At the PBEsol level, trigonal Ga₂Ge₂La (P-3m1) shows a bulk modulus B0 of 70 GPa. At the MACE-MPA-0 (machine-learned potential) level, orthorhombic C₂PtV₅ (Immm) shows a bulk modulus B0 of 275 GPa. At the HSE06 level, tetragonal AsCa₂NZn (P4/mmm) shows a bulk modulus B0 of 77 GPa. At the MACE-MPA-0 (machine-learned potential) level, orthorhombic Fe₂Nb₃V₃ (Fmmm) shows a bulk modulus B0 of 227 GPa.